Calculations on KICl (space group #1) with PBEsol+D3 (remark: doubtful: it includes the strain energy of another functional's geometry) yield an energy of mixing from KCl2 and KI2 in the C2/m structure of -7.359 meV/atom.